Compound; Space group; System; Method; Result
cubic indium phosphide; F-43m, cubic; In-site Ga, neutral; PBEsol; on-site force constant of Ga (in any direction) 8.5 eV/Å²
wurtzite GaN; P63mc; -; PBEsol; "on-site force constant of Ga (softest direction) 17.7 eV/Å²; on-site force constant of Ga (intermediate direction) 18.4 eV/Å²; on-site force constant of Ga (stiffest direction) 18.4 eV/Å²"
4H-silicon carbide; P6_3mc, hexagonal; C-site Ga, 4H polytype, hexagonal (h) C site, charge -1; r2SCAN; "on-site force constant of Ga (softest direction) 25.0 eV/Å²; on-site force constant of Ga (intermediate direction) 26.5 eV/Å²; on-site force constant of Ga (stiffest direction) 26.5 eV/Å²"
C; Fd-3m; Ga on C's site, charge -1; PBEsol; on-site force constant of Ga (in any direction) 43.6 eV/Å²
wurtzite indium nitride; -; In-site Ga, neutral; HSE06; "on-site force constant of Ga (softest direction) 14.2 eV/Å²; on-site force constant of Ga (intermediate direction) 14.5 eV/Å²; on-site force constant of Ga (stiffest direction) 14.5 eV/Å²"
wurtzite zinc oxide; P6_3mc, hexagonal; Zn-site Ga, charge +1; r2SCAN; "on-site force constant of Ga (softest direction) 20.7 eV/Å²; on-site force constant of Ga (intermediate direction) 21.9 eV/Å²; on-site force constant of Ga (stiffest direction) 21.9 eV/Å²"
rutile germania; -; Ge-site Ga, charge -1; PBEsol; "on-site force constant of Ga (softest direction) 14.6 eV/Å²; on-site force constant of Ga (intermediate direction) 14.7 eV/Å²; on-site force constant of Ga (stiffest direction) 26.1 eV/Å²"
gallium antimonide-I; -; -; r2SCAN; on-site force constant of Ga (in any direction) 7.9 eV/Å²
alpha-aluminum oxide; R-3c, rhombohedral; Al-site Ga, neutral; HSE06; "on-site force constant of Ga (softest direction) 18.1 eV/Å²; on-site force constant of Ga (intermediate direction) 23.4 eV/Å²; on-site force constant of Ga (stiffest direction) 23.4 eV/Å²"
monoclinic zirconium dioxide; -; Zr-site Ga, charge -1; r2SCAN; "on-site force constant of Ga (softest direction) 9.8 eV/Å²; on-site force constant of Ga (intermediate direction) 11.7 eV/Å²; on-site force constant of Ga (stiffest direction) 15.3 eV/Å²"
c-boron arsenide; -; B-site Ga, neutral; PBEsol; on-site force constant of Ga (in any direction) 16.7 eV/Å²